| Formula | Case | Functional | E_form [eV] |
|---|---|---|---|
| rosiaite (PbSb₂O₆) | V_Sb[0], 27-atom cell, chemical potentials of the pure elements | DFT-r2SCAN | 12.55 |